Simulation summary

WCrSi4 in P4/mmm | r²SCAN | elastic constant (C11) 417 GPa | elastic constant (C12) 117 GPa | elastic constant (C13) 96.6 GPa | elastic constant (C33) 557 GPa | elastic constant (C44) 220 GPa | elastic constant (C66) 205 GPa